Computed values

When Eu2CuGe4O12 (P-1) is calculated with r2SCAN, the density of states effective mass for electrons is 16 m₀, the effective density of states in the conduction band at 300 K is 1.6e+21 per cm³, the ΔE to next CB (same spin) is 0.05 eV, the E_CBM(opposite spin) − E_CBM is 1.50 eV, the effective mass of holes is 4.3 m₀ and the hole density-of-states effective mass is 4.6 m₀.
When orthorhombic Sr3Ca3Pd4 (Amm2) is calculated with r2SCAN, the reflectance at 450 nm is 46 %, the reflectance at 550 nm is 50 %, the reflectance at 633 nm is 57 % and the reflectance at 650 nm is 58 %.
We ran r2SCAN on cubic TaNb6Bi (Pm-3) (remark: metallic, and in good metals electrons carry most of the heat) and found that its ratio of bulk to shear moduli (K/G) is 2.12, its longitudinal elastic wave velocity (vl) is 5.20 km/s, its shear sound velocity is 2.80 km/s, its mean sound velocity vm is 3.12 km/s, its θD is 350 K and its minimal lattice thermal conductivity (k_min) is 0.85 W m-1 K-1.
When orthorhombic Sr2LaSi4 (Immm) is calculated with r2SCAN, the C11 is 115 GPa, the C12 is 40.7 GPa, the C13 is 28.5 GPa, the C22 is 105 GPa, the C23 is 29.6 GPa and the C33 is 109 GPa.
We ran r2SCAN on tetragonal Hf3ZrZn4 (P4/mmm) and found that its density of states at the Fermi level with spin-orbit coupling is 0.20 per eV per atom and its spin-orbit-corrected cohesive energy E_coh is 3.95 eV per atom.
We ran r2SCAN on orthorhombic Mg3Hf5 (Pmm2) and found that its hafnium 5d occupation number per atom is 3.2 and its hafnium 5d band centre (filled states only, Fermi level at zero) is -1.63 eV.
When rhombohedral BaRhPd2Ga4 (R-3m) is calculated with r2SCAN, the imaginary part of the interband dielectric function at 3 eV is 8.2 and the imaginary part of the interband dielectric function at 5 eV is 6.5.
When tetragonal Rb3CmF8 (I4/mmm) is calculated with r2SCAN, the ⟨V_Bader⟩(Rb) is 25.3 Å³, the mean atomic basin volume of curium from Bader analysis is 13.9 Å³ and the ⟨V_Bader⟩(F) is 15.7 Å³.
We ran r2SCAN on chlorapatite (Ca5(PO4)3Cl) (P6_3/m) and found that its G-modulus is 43.5 GPa, its Young modulus is 110 GPa, its Poisson's ratio σ is 0.27, its ρ is 3.17 g/cm³, its B is 74.1 GPa and its elastic anisotropy (universal index) is 0.26. Experimentally, it has a density of 3.178 g/cm³ (chlorapatite, 298 K, X-ray diffraction). Experimentally, Ca5(PO4)3Cl (apatite) has a shear modulus of 37.1 GPa (powder, synthetic, isotropic compact, extrapolated from high pressure to full density, ultrasonic wave propagation) and a Young's modulus of 94.3 GPa (powder, synthetic, isotropic compact, extrapolated from high pressure to full density, ultrasonic wave propagation). Experimentally, Ca5(PO4)3Cl (chlorapatite) has a Poisson's ratio of 0.27 (synthetic, ultrasonic) and a bulk modulus of 93 GPa.
We ran r2SCAN on tetragonal CrMn2Rh9 (P4/mmm) and found that its nearest-neighbour bond length d(Cr–Rh) is 2.66 Å, its dNN(Rh–Rh) is 2.66 Å and its nearest-neighbour bond length d(Mn–Rh) is 2.68 Å.
We ran r2SCAN on tetragonal double perovskite Sr2CdWO6 and found that its splitting of the top two valence bands is 0.09 eV.
When orthorhombic BaLa2Cr2TiO9 (Cmmm) is calculated with r2SCAN, the average chromium spin moment with its induced spin polarisation included is 2.93 Bohr magnetons.